Simulation summary

| Crystal | Case | Functional | Remark | Result |
|---|---|---|---|---|
| gas-phase reaction Ni(Me-amd)2 → Ni(Me-amd)(CH3) + CH3NCNCH3 | Me-amd: N,N'-dimethylacetamidinate | r2SCAN-D4//PBE0-D3(BJ) | not checked against measurements; a ground state's spin is unsure | molar enthalpy of reaction at 298 K 239.8 kJ/mol |
| gas-phase reaction MoCp(allyl)(CO)2 + H2 → Mo(allyl)H(CO)2 + CpH | - | r2SCAN-D4//PBE0-D3(BJ) | not checked against measurements | reaction enthalpy change, ΔH_rxn (298 K) 276.3 kJ/mol |